Computed values

monoclinic BiRuSb [No. 14], (010) slab, 6.8 Å film
functional: r2SCAN meta-GGA
surface energy: 1.0 J/m²

Ti2VC3 [I4/mmm]
functional: DFT (PBEsol)
bulk modulus: 286 GPa

monoclinic GaN4Sc3 [No. 12], neutral vacant N site (next to 1 Ga and 5 Sc), 32-atom cell, from the pure elements
functional: r2SCAN+D3(BJ)
E_f: 3.9 eV

tetragonal As2In5PSb2 [No. 119], (100) slab, 6.6 Å film
functional: PET-OMat-S (machine-learned potential)
surface energy: 0.4 J/m²

tetragonal AlMoPd6 [No. 123], neutral vacant Pd site (next to 4 Al and 8 Pd), 32-atom cell, from the pure elements
functional: HSE06 hybrid DFT
remark: doubtful: it includes the strain energy of another functional's geometry
E_f: 1.7 eV

LaRhGe2 [Cmcm], (001) surface, 4.3 Å film
functional: HSE06 hybrid DFT
remark: doubtful: it includes the strain energy of another functional's geometry
surface energy: 1.2 J/m²

rhombohedral AcHO [No. 166], (10-10) slab, 7.2 Å film
functional: DFT (PBEsol)
electron affinity (EA): 1.9 eV

InAlP2 [I-42d], (110) surface, 4.0 Å film
functional: r2SCAN meta-GGA
electron affinity (EA): 3.6 eV

α-magnesium sesquicarbide, substitutional Re impurity at the Mg site, 4.17% Re
functional: r2SCAN meta-GGA
a: 5.256 Å
lattice parameter b: 6.427 Å
unit cell dimension c: 3.692 Å
avg. dopant–NN distance (5 neighbors): 2.100 Å
change in average atomic volume: -0.446 %

Ir4CoAl5 [P4/mmm]
functional: HSE06 hybrid DFT
magnetic moment per atom: 0.1 μ_B/atom

Ni3Sn-type InNi3, substitutional As impurity at the In site, 1 in 6
functional: r2SCAN meta-GGA
DOS spin polarization near EF: -38.16 %
maximum local spin moment: 0.298 μ_B

Zr6CoRu3Sn6 [P-6]
functional: r2SCAN meta-GGA
cell volume per atom: 20 Å^3/atom

hexagonal As2Cr3Fe3Ge [No. 189]
functional: r2SCAN meta-GGA
remark: doubtful: it relaxed to a cell whose proportions differ from the given one's by over 8%
cell volume per atom: 14 Å^3/atom

monoclinic Au2PdZn6 [No. 12], (100) slab, 4.2 Å film
functional: HSE06 hybrid DFT
workfunction: 4.0 eV

cubic Br3CsIn [No. 225], (110) slab, 16.1 Å film
functional: EV93
ionization energy: 5.1 eV

orthorhombic Pt3ScTi3Y2 [No. 38]
functional: rVV10+SOC
density of states N(E) averaged over approximately EF ± 0.4 eV: 1.104 states/eV per atom
energy relative to the composition-weighted average of ScTiPt and YTiPt in their P-62m forms: 1.842 meV/atom

Co2PtCu4Al3 [P3m1], neutral Cu-on-Co antisite (11-fold site), 30-atom cell, from the pure elements
functional: r2SCAN+rVV10
E_f: -0.5 eV

orthorhombic manganese tetraboride [No. 58], (010) slab, 10.7 Å film
functional: r2SCAN meta-GGA
maximum local spin moment: 1.856 μ_B

cubic indium germanate, substitutional Au impurity at the Ge site, 1 in 8
functional: r2SCAN+D3(BJ)-ATM
total spin moment ms of the cell: 1 μ_B
maximum local spin moment: 0.354 μ_B

W2STe3 [Pm], sheet, 2 layers
functional: DFT-LDA
theoretical band gap Eg: 0.0 eV

tetragonal NbW3 [No. 131], substitutional Mn impurity at the Nb site, 1 in 8
functional: HSE06 hybrid DFT
ΔE_sub: 2.2 eV

Sc3Zr [P4/mmm], (110) surface, 9.0 Å film
functional: HSEsol
remark: doubtful: it includes the strain energy of another functional's geometry
surface energy: 1.3 J/m²

Ta8SbS15 [P3m1]
functional: DFT-LDA
density of states N(E) averaged over approximately EF ± 0.4 eV: 0.668 states/eV per atom

rhombohedral Ba6Ni5O15 [No. 155], substitutional Lu impurity at the Ba site (8-fold site), 1 in 6
functional: SCAN
total spin moment ms of the cell: 5 μ_B
maximum local spin moment: 1.875 μ_B